Relaxed structures from a DFT study of the aqueous cleavage of the Si-N bond of SiCl(OH)2-NHSiH3 (a cluster model of nitride with leftover Cl) by H3PO4 with H3O⁺; 3 further explicit waters, its parts already together

They can include metastable forms and fragments. Learned potentials proposed many of the starting structures.

The reactants' complex (1 Cl, 18 H, 1 N, 10 O, 1 P and 2 Si atoms, charge +1, singlet), relaxed in B3LYP-D4 in a continuum of water:
33
pbc="F F F"
O -1.593 -1.466 -1.655
Si -1.32 -1.927 -0.144
O -1.748 -0.889 1.013
Cl -2.158 -3.756 0.187
N 0.475 -2.163 0.023
Si 1.392 -3.351 -1.044
O 1.736 0.956 -3.01
P 0.84 1.166 -1.712
O 1.086 2.693 -1.357
O 1.446 0.277 -0.644
O -0.62 0.923 -2.01
O 0.056 -0.485 3.101
O 1.418 1.198 1.757
O -0.128 3.156 1.019
O -2.161 1.557 0.169
H -1.242 -0.552 -1.914
H -1.972 0.064 0.753
H 0.716 -2.337 1.012
H 1.068 -2.957 -2.426
H 2.811 -3.15 -0.703
H 0.902 -4.696 -0.698
H 1.389 1.369 -3.82
H 0.646 2.99 -0.514
H 0.879 0.533 2.336
H 0.892 -1.2 -0.192
H -0.314 -0.127 3.923
H -0.711 -0.657 2.511
H 1.495 0.794 0.819
H 0.839 2.017 1.621
H -1.005 2.733 0.849
H -0.289 4.005 1.457
H -1.743 1.461 -0.724
H -3.082 1.822 0.016

The products' complex (1 Cl, 18 H, 1 N, 10 O, 1 P and 2 Si atoms, charge +1, singlet), relaxed in B3LYP-D4 in a continuum of water:
33
pbc="F F F"
O 2.161 1.194 -1.386
Si 1.076 0.01 -1.518
O -0.418 0.485 -1.945
Cl 1.736 -1.295 -2.947
N -2.479 -1.555 -1.675
Si -2.441 -2.976 -2.827
O 0.99 -2.022 2.073
P 0.051 -1.262 1.092
O -0.434 0.074 1.761
O -1.098 -2.089 0.662
O 1 -0.828 -0.099
O 1.27 3.11 0.257
O -1.309 2.156 -0.07
O 1.454 1.658 2.537
O 3.007 -0.613 2.778
H 1.928 1.971 -0.804
H -0.854 1.16 -1.349
H -3.427 -1.196 -1.502
H -1.021 -3.356 -2.918
H -2.99 -2.484 -4.104
H -3.279 -4.015 -2.202
H 1.824 -1.503 2.391
H 0.295 0.696 2.119
H -1.345 1.532 0.681
H -1.905 -0.753 -2.005
H 0.295 3.034 0.136
H 1.494 4.046 0.134
H 3.287 -0.749 3.697
H -2.172 2.599 -0.098
H 1.267 2.182 3.331
H 1.499 2.298 1.782
H 2.598 0.285 2.754
H -2.058 -1.796 -0.738

An intermediate (1 Cl, 18 H, 1 N, 10 O, 1 P and 2 Si atoms, charge +1, singlet), relaxed in B3LYP-D4 in a continuum of water:
33
pbc="F F F"
O -0.003 -3.088 0.435
Si -0.123 -1.463 0.634
O -1.094 -0.691 1.742
Cl 1.597 -1.553 2.246
N -1.565 -1.463 -0.621
Si -1.328 -2.399 -2.165
O 0.643 1.634 -1.704
P 1.447 0.875 -0.714
O 0.793 -0.503 -0.354
O 2.864 0.524 -1.255
O 1.692 1.638 0.635
O -0.173 3.271 1.589
O -2.167 1.662 1.095
O 4.108 -1.179 0.223
O -1.992 1.354 -1.398
H 0.685 -3.543 0.944
H -0.716 -0.58 2.629
H -2.402 -1.824 -0.143
H -1.74 -3.789 -1.904
H 0.089 -2.287 -2.551
H -2.205 -1.761 -3.169
H -1.042 1.544 -1.627
H -0.026 3.496 2.523
H 3.405 -0.132 -0.684
H -1.447 2.331 1.338
H -1.811 -0.487 -0.87
H -0.224 4.121 1.118
H -1.834 0.768 1.406
H 3.45 -1.367 0.924
H 0.972 2.252 0.965
H 4.87 -0.797 0.688
H -2.553 1.833 -2.027
H -2.167 1.606 0.053

An intermediate (1 Cl, 18 H, 1 N, 10 O, 1 P and 2 Si atoms, charge +1, singlet), relaxed in B3LYP-D4 in a continuum of water:
33
pbc="F F F"
O -1.911 -0.552 1.355
Si -0.704 -1.525 0.858
O 0.614 -1.928 1.757
Cl -1.777 -3.354 1.585
N -0.811 -2.207 -0.872
Si -1.36 -1.072 -2.208
O 2.484 -0.189 -1.049
P 1.51 0.572 -0.116
O 1.343 1.985 -0.718
O 2.196 0.658 1.271
O 0.158 -0.119 0.002
O 1.993 -2.696 -1.379
O 0.851 1.931 2.955
O -1.013 2.937 -1.012
O -1.488 2.113 1.588
H -1.75 0.427 1.356
H 1.329 -1.275 1.84
H -1.38 -3.064 -0.876
H -2.259 -0.069 -1.614
H -0.155 -0.488 -2.817
H -2.078 -1.944 -3.16
H 2.342 -1.194 -1.168
H 0.399 2.354 -0.87
H -0.02 2.081 2.5
H 0.157 -2.525 -1.112
H 2.427 -3.287 -0.742
H 2.245 -3.026 -2.257
H 1.669 1.216 2
H 1.212 2.813 3.137
H -1.566 2.471 -1.661
H -1.033 3.874 -1.272
H -1.394 2.514 0.694
H -2.231 2.571 2.01

The reactants' complex (1 Cl, 18 H, 1 N, 10 O, 1 P and 2 Si atoms, charge +1, singlet), relaxed in B3LYP-D4 in a continuum of water:
33
pbc="F F F"
O -0.71 -1.423 -2.135
Si -1.381 -2.038 -0.825
O -2.731 -1.302 -0.374
Cl -1.798 -4.038 -1.018
N -0.179 -1.937 0.534
Si 1.265 -3.078 0.626
O 2.16 1.204 -1.525
P 1.057 1.551 -0.476
O -0.263 1.759 -1.304
O 1.557 2.932 0.05
O 0.872 0.538 0.614
O -2.459 1.284 0.069
O 0.175 3.87 2.006
O -1.062 1.443 2.363
O 1.835 -1.084 -2.794
H 0.258 -1.379 -2.372
H -2.719 -0.31 -0.219
H -0.696 -1.995 1.426
H 0.753 -4.347 1.172
H 1.755 -3.205 -0.757
H 2.229 -2.412 1.519
H 2.054 0.33 -2.012
H -1.126 1.613 -0.803
H 1.029 3.327 0.838
H 0.215 -0.939 0.53
H -2.134 1.388 1.002
H -3.206 1.893 -0.041
H -0.321 3.072 2.309
H 0.728 4.134 2.758
H -1.241 0.963 3.185
H -0.322 0.973 1.913
H 2.448 -1.781 -2.506
H 1.958 -1.007 -3.755
